Computed values

Compound; System; Functional; Remark; gas-phase electronic term ΔE‡_gas of the Gibbs energy of activation at 25 °C [kJ/mol]; Implicit solvation term in ΔG‡ (25 °C) [kJ/mol]; ZPE contribution to ΔG‡ at 25 °C [kJ/mol]; Thermal enthalpy part of the Gibbs energy barrier at 25 °C [kJ/mol]; Entropic barrier −TΔS‡ at 25 °C [kJ/mol]
aqueous SiH3-H + H2O reaction (Si-H cleavage); direct pathway with no adduct intermediate, in pure water, 3 extra water molecules treated explicitly; ωB97M-V/SMD//B3LYP-D4; this method missed its lab check; 132.4; -37.8; -1.7; -5.8; 43.1
aqueous-phase Ga–O bond scission by HF + H3O⁺ in the Ga2O3 model cluster Ga(OH)2(H2O)-OGa(OH)2(H2O); microsolvated by 3 additional H2O, c(preassociated etchant) = 1 mol/L, entering ligand first adds to the metal center; ωB97M-V/SMD//B3LYP-D4; "this method missed its lab check; the metal has fewer neighbors than in many solids, so may react far more easily than its film; the metal may hold too few waters; ωB97M-V's barriers on metals are below measured ones; forms with a further bridge, which can be much lower, were left out"; 83.1; -30.7; -2.1; -1.9; 2.7
aqueous cleavage of the Si-O bond of Si(OH)2-O in the ring Si(OH)2O(SiH2O) (a cluster model of strained SiO2) by water; associative mechanism, in pure water, 3 extra water molecules treated explicitly; ωB97M-V/SMD//B3LYP-D4; this method missed its lab check; -14.2; -15.6; 12.3; -5.2; 54.0
Si–H bond scission by HF(aq) in the Si(GeH3)2(OH)–H cluster model of SiGe; 3 additional explicit water molecules, 1 M etchant, associative mechanism; ωB97M-V/SMD//B3LYP-D4; this method missed its lab check; 24.8; -2.1; -3.7; 0.7; 50.0
the aqueous cleavage of the Si-Si bond of Si(OH)2F-SiH3 (a cluster model of silicon) by water; 3 further explicit waters, in pure water, associative path; ωB97M-V/SMD//B3LYP-D4; this method missed its lab check; 105.6; -62.8; -0.7; -1.0; 43.2
Si–O bond cleavage in Si(OH)3-OSiH3 (a cluster model of SiO2) by H2O2 in aqueous solution with the reagent's O–O bond left intact; 3 additional explicit water molecules, 1 M etchant, associative mechanism; ωB97M-V/SMD//B3LYP-D4; this method missed its lab check; -27.7; 58.8; 4.6; -0.8; 55.0
F⁻ attack on Si(OH)3-CH2SiH3 (a cluster representing SiC or SiCO) with Si–C cleavage in water; 1 further explicit water, etchant at 1 mol/L, associative path; ωB97M-V/SMD//B3LYP-D4; "this method missed its lab check; B3LYP-D4 and ωB97M-V disagree, so the saddle may be misplaced; with so few waters the separated reactants lie too high, so the etchant seems too reactive"; 52.9; 59.0; -7.8; 1.0; -1.6
the aqueous cleavage of the Ga-N bond of Ga(OH)2(H2O)-NHGa(OH)2(H2O) (a cluster model of GaN) by HCl; 3 further explicit waters, etchant at 1 mol/L, its parts already together, a path on which the metal first binds the new group; ωB97M-V/SMD//B3LYP-D4; "this method missed its lab check; the metal has fewer neighbors than in many solids, so may react far more easily than its film; the metal may hold too few waters; ωB97M-V's barriers on metals are below measured ones; forms with a further bridge, which can be much lower, were left out"; 67.9; -8.2; -7.0; -1.3; 2.8